the aqueous cleavage of the Si-Ge bond of SiH2(GeH3)-GeH3 (a cluster model of SiGe) by OH⁻, 3 further explicit waters, etchant at 1 mol/L, associative path
functional: DLPNO-CCSD(T)/CBS//B3LYP-D4 plus ωB97M-V/SMD solvation
remark: this method missed its lab check; the change with temperature is unreliable; ωB97M-V's barriers for Ge and SiGe are far above those from measured etch rates
log10 of the Eyring rate per bond in s⁻¹ (80 °C, 1 mol/L of etchant): 2.6

the aqueous cleavage of the Si-N bond of Si(NH2)(OH)2-N(SiH3)2 (a cluster model of silicon nitride) by water, 3 further explicit waters, in pure water, associative path
functional: ωB97M-V/C-PCM//B3LYP-D4
remark: this method missed its lab check; the change with temperature is unreliable; ωB97M-V's Si-N barriers are far below those from measured etch rates
log10 of the Eyring rate per bond in s⁻¹ (80 °C, in pure water): 0.2
log10 of the Eyring rate per bond in s⁻¹ (160 °C, in pure water): 0.8

reaction of aqueous HF with Ge(SiH3)F2-H (a cluster model of SiGe) that breaks the Ge-H bond, 3 additional explicit water molecules, 1 M etchant, associative mechanism
functional: PBE0-D3(BJ)/SMD//B3LYP-D4
remark: this method missed its lab check; the change with temperature is unreliable; ωB97M-V's barriers for Ge and SiGe are far above those from measured etch rates
log10 of the Eyring rate per bond in s⁻¹ (80 °C, 1 mol/L of etchant): -5.0

aqueous-phase Si–Br cleavage through HF attack on a Si(SiH3)3–Br cluster representing silicon after halogen etching, no further explicit waters, etchant at 1 mol/L, direct path with no adduct
functional: r2SCAN-D4/SMD//B3LYP-D4
remark: this method missed its lab check; the change with temperature is unreliable
log10 of the Eyring rate per bond in s⁻¹ (80 °C, 1 mol/L of etchant): -9.3

oxidation of the Si–H bond in the silicon cluster model SiH(SiH3)2–H by ClO⁻ in aqueous solution, 3 more waters included explicitly, 1 mol dm⁻³ etchant, oxidation proceeds stepwise
functional: DLPNO-CCSD(T)/CBS//B3LYP-D4 plus ωB97M-V/SMD solvation
remark: this method missed its lab check; the change with temperature is unreliable
log10 of the Eyring rate per bond in s⁻¹ (80 °C, 1 mol/L of etchant): -2.3

aqueous cleavage of the Al-O bond of Al(OH)2(H2O)-OSi(OH)3 (a cluster model of a silicate of Al) by water (helped by NH3), hydrolytic pathway, 1 M etchant, 3 added explicit waters
functional: PBE0-D3(BJ)/SMD//B3LYP-D4
remark: this method missed its lab check; the change with temperature is unreliable; the metal has fewer neighbors than in many solids, so may react far more easily than its film; the metal may hold too few waters; ωB97M-V's barriers on metals are below measured ones; forms with a further bridge, which can be much lower, were left out
log10 of the Eyring rate per bond in s⁻¹ (80 °C, 1 mol/L of etchant): 0.3

Si-H scission by F⁻(aq) (SiGe model cluster: Si(GeH3)(SiH3)(OH)-H), 3 additional explicit water molecules, 1 M etchant, associative mechanism
functional: r2SCAN-D4/SMD//B3LYP-D4
remark: this method missed its lab check; the change with temperature is unreliable
log10 of the Eyring rate per bond in s⁻¹ (80 °C, 1 mol/L of etchant): 0.6

Ge–H bond rupture by F⁻(aq) in the Ge model cluster GeH(GeH3)2–H, no further explicit waters, etchant at 1 mol/L, direct path with no adduct
functional: LC-ωPBE-D3(BJ)/SMD//B3LYP-D4
remark: this method missed its lab check; the change with temperature is unreliable; rough, as its top isn't a saddle; with so few waters the separated reactants lie too high, so the etchant seems too reactive; ωB97M-V's barriers for Ge and SiGe are far above those from measured etch rates
log10 of the Eyring rate per bond in s⁻¹ (80 °C, 1 mol/L of etchant): -6.3

Si-O bond breaking by F⁻ in the water-solvated Si(CH3)2(OH)-OSiH3 cluster model of a low-dielectric-constant organosilicate, 3 additional explicit water molecules, 1 M etchant, associative mechanism
functional: PBE0-D3(BJ)/SMD//B3LYP-D4
remark: this method missed its lab check; the change with temperature is unreliable
log10 of the Eyring rate per bond in s⁻¹ (80 °C, 1 mol/L of etchant): -1.0

Si-Si bond cleavage in SiH(SiH3)(OH)-SiH3 (a cluster model of silicon) by F⁻ in aqueous solution, 3 additional explicit water molecules, 1 M etchant, associative mechanism
functional: DLPNO-CCSD(T)/CBS//B3LYP-D4 plus ωB97M-V/SMD solvation
remark: this method missed its lab check; the change with temperature is unreliable; rough, as its top isn't a saddle
log10 of the Eyring rate per bond in s⁻¹ (80 °C, 1 mol/L of etchant): 1.8

breaking of the Ge-O bond in a cluster model of SiGe oxide, Ge(OH)3-OSi(OH)3, on reaction with H3PO4 in the aqueous phase, 3 additional explicit water molecules, 1 M etchant, associative mechanism
functional: ωB97M-V/C-PCM//B3LYP-D4
remark: this method missed its lab check; the change with temperature is unreliable
log10 of the Eyring rate per bond in s⁻¹ (80 °C, 1 mol/L of etchant): 5.4
log10 of the Eyring rate per bond in s⁻¹ (160 °C, 1 mol/L of etchant): 4.4

the aqueous cleavage of the Si-O bond of Si(OH)3-OPO(OH)2 (a cluster model of phosphosilicate glass) by HF2⁻, 3 further explicit waters, etchant at 1 mol/L, associative path
functional: DLPNO-CCSD(T)/CBS//B3LYP-D4 plus ωB97M-V/SMD solvation
remark: this method missed its lab check; the change with temperature is unreliable
log10 of the Eyring rate per bond in s⁻¹ (80 °C, 1 mol/L of etchant): 8.1

hydrolytic cleavage of the indium–arsenic bond of the InAs model compound In(OH)2(H2O)-AsH2 facilitated by aqueous NH3, 3 added explicit waters, c(etchant) = 1 mol/L, via initial addition of the new group to the metal
functional: ωB97M-V/C-PCM//B3LYP-D4
remark: this method missed its lab check; the change with temperature is unreliable; the metal has fewer neighbors than in many solids, so may react far more easily than its film; the metal may hold too few waters; ωB97M-V's barriers on metals are below measured ones
log10 of the Eyring rate per bond in s⁻¹ (80 °C, 1 mol/L of etchant): -5.5

aqueous-phase Ge–H bond breaking by the OH⁻ ion in Ge(GeH3)2(OH)-H (a molecular model of germanium), 3 additional explicit water molecules, 1 M etchant, associative mechanism
functional: r2SCAN-D4/SMD//B3LYP-D4
remark: this method missed its lab check; the change with temperature is unreliable; rough, as its top isn't a saddle; ωB97M-V's barriers for Ge and SiGe are far above those from measured etch rates
log10 of the Eyring rate per bond in s⁻¹ (80 °C, 1 mol/L of etchant): -2.6

Si–Si bond-breaking reaction in H2O solution between the OH⁻ anion and a corner Si(OH)-Si unit of the H-saturated Si10 cage representing a silicon (111) facet, adduct-free direct pathway, 1 M etchant, 3 added explicit waters
functional: LC-ωPBE-D3(BJ)/SMD//B3LYP-D4
remark: this method missed its lab check; the change with temperature is unreliable; a lower path may exist
log10 of the Eyring rate per bond in s⁻¹ (80 °C, 1 mol/L of etchant): -0.4

reaction of the OH⁻ anion with InCl2(H2O)–NH2 (model compound for InN) that cleaves the In–N linkage in water, hydrolytic pathway, 1 M etchant, 3 added explicit waters
functional: PBE0-D3(BJ)/SMD//B3LYP-D4
remark: this method missed its lab check; the change with temperature is unreliable; the metal has fewer neighbors than in many solids, so may react far more easily than its film; the metal may hold too few waters; ωB97M-V's barriers on metals are below measured ones
log10 of the Eyring rate per bond in s⁻¹ (80 °C, 1 mol/L of etchant): 7.0